Computed values

## Al2 Be3 C8 Si5 (space group P3m1)
DFT-r2SCAN results
volumetric mass density: 3.04 g/cc
formation energy with respect to competing phases: 55 meV atom⁻¹
cohesive energy E_c: 5.94 eV/atom

## Co2 Fe2 Ga1 (space group R-3m)
DFT-r2SCAN results
volumetric mass density: 8.49 g/cc
formation energy with respect to competing phases: 46 meV atom⁻¹
cohesive energy E_c: 4.50 eV/atom
DOS at E_F: 0.50 per eV per atom

## La2 Pt2 Sn1 (space group P4/mbm)
DFT-r2SCAN results
volumetric mass density: 10.56 g/cc
formation energy with respect to competing phases: 15 meV atom⁻¹
cohesive energy E_c: 5.69 eV/atom
DOS at E_F: 0.45 per eV per atom

## beryllium tetraboride (space group Fmm2)
DFT-PBE results
volumetric mass density: 2.64 g/cc
formation energy with respect to competing phases: 274 meV atom⁻¹
cohesive energy E_c: 5.48 eV/atom
DOS at E_F: 0.07 per eV per atom
experimental value: BeB4 (tetragonal): density = 2.57 g/cm³ (300 K, pycnometric)

## La1 S4 Th1 Tl1 (space group I2_12_12_1)
r2SCAN+rVV10 results
volumetric mass density: 6.93 g/cc
cohesive energy E_c: 5.55 eV/atom

## Be2 Ge1 Ti1 (space group I4/mmm)
DFT-r2SCAN results
volumetric mass density: 4.72 g/cc
cohesive energy E_c: 4.19 eV/atom
DOS at E_F: 0.49 per eV per atom

## Si2N3H (space group Cmc21)
DFT-PBE results
volumetric mass density: 2.67 g/cc
formation energy with respect to competing phases: -19 meV atom⁻¹
cohesive energy E_c: 5.46 eV/atom

## Li1 O2 Ti1 (space group C2)
DFT-r2SCAN results
volumetric mass density: 4.11 g/cc
cohesive energy E_c: 5.84 eV/atom
DOS at E_F: 0.189 per eV per atom
experimental value: Li1 O2 Ti1 (Fm-3m): density = 3.8 g/cm³ (powder, cubic, disordered Li and Ti)

## Fe2 O4 Rb1 (space group P6_322)
r2SCAN+U results
volumetric mass density: 3.59 g/cc
formation energy with respect to competing phases: 117 meV atom⁻¹

## Co3 N1 Pt1 (space group Pm-3m)
DFT-r2SCAN results
volumetric mass density: 11.77 g/cc
cohesive energy E_c: 4.97 eV/atom
DOS at E_F: 0.855 per eV per atom

## B1 Ti2 (space group I4/mcm)
DFT-PBE results
volumetric mass density: 4.64 g/cc
formation energy with respect to competing phases: 160 meV atom⁻¹
cohesive energy E_c: 6.01 eV/atom
DOS at E_F: 1.04 per eV per atom

## MoNiP2 (space group P63/mmc)
DFT-PBE results
volumetric mass density: 6.63 g/cc
formation energy with respect to competing phases: -21 meV atom⁻¹
cohesive energy E_c: 5.11 eV/atom
DOS at E_F: 0.29 per eV per atom

## K2 O3 Tc1 (space group C2/m)
DFT-r2SCAN results
volumetric mass density: 4.36 g/cc
cohesive energy E_c: 4.39 eV/atom

## V2CrB6 (space group P6/mmm)
DFT-r2SCAN results
volumetric mass density: 5.20 g/cc
formation energy with respect to competing phases: 6 meV atom⁻¹
cohesive energy E_c: 6.18 eV/atom
DOS at E_F: 0.40 per eV per atom

## Al1 C2 Na1 O6 (space group R-3)
DFT-r2SCAN results
volumetric mass density: 2.91 g/cc
formation energy with respect to competing phases: -83 meV atom⁻¹
cohesive energy E_c: 5.78 eV/atom

## europium(II) metasilicate (space group P2_12_12_1)
DFT-r2SCAN results
volumetric mass density: 5.36 g/cc
formation energy with respect to competing phases: 41 meV atom⁻¹
cohesive energy E_c: 6.23 eV/atom

## Th2Zn17-type Sm2Zn17
DFT-PBE results
volumetric mass density: 7.57 g/cc
formation energy with respect to competing phases: -9 meV atom⁻¹
DOS at E_F: 0.23 per eV per atom

## Al1 Au1 O3 (space group C2/m)
r2SCAN+rVV10 results
volumetric mass density: 7.42 g/cc
formation energy with respect to competing phases: 130 meV atom⁻¹
cohesive energy E_c: 4.86 eV/atom

## Cs2 Li1 O4 V1 (space group F-43m)
DFT-PBE results
volumetric mass density: 4.24 g/cc
cohesive energy E_c: 4.82 eV/atom

## Lu2Pd2ZnGa (space group P-62m)
DFT-r2SCAN results
volumetric mass density: 10.41 g/cc
formation energy with respect to competing phases: 9 meV atom⁻¹
cohesive energy E_c: 4.36 eV/atom
DOS at E_F: 0.61 per eV per atom

## NbCoGe (space group Pnma)
DFT-r2SCAN results
volumetric mass density: 8.89 g/cc
cohesive energy E_c: 5.43 eV/atom
DOS at E_F: 0.321 per eV per atom

## Fe8 Ge3 O16 (space group Cm)
r2SCAN+U results
volumetric mass density: 5.12 g/cc
formation energy with respect to competing phases: 50 meV atom⁻¹

## I1 Nb1 Se1 (space group F-43m)
rev-vdW-DF2 results
volumetric mass density: 6.30 g/cc

## WBO4 (space group I41/amd)
DFT-r2SCAN results
volumetric mass density: 8.09 g/cc
formation energy with respect to competing phases: 104 meV atom⁻¹
cohesive energy E_c: 6.52 eV/atom